r²SCAN predicts that Ba2B12H12 (space group Fm-3) has a formation energy per atom of -0.32 eV per atom.